DFT results

r2SCAN+rVV10 with HSE06 band edges run on trigonal ScSiTe3 (space group P-31m, No. 162), Sb at the Te position, in the growth that favours it most finished: formation energy with Fermi level in mid gap = 1.51 eV
r2SCAN run on wurtzite GaN, defect pair of O at the N position and Si at the Ga position finished: transition level above valence band (+2/0) = 2.57 eV
r2SCAN with HSE06 band edges run on hexagonal AgCuGa2O4 (space group P-6m2, No. 187), Co at the Cu position finished: unpaired electrons (charge +1) = 3, unpaired electrons (charge 0) = 2
r2SCAN+U run on monoclinic Ni2V2O7(100) (space group P21/c, No. 14), terminated by O over O, from the bulk band edges finished: electron affinity = 5.69 eV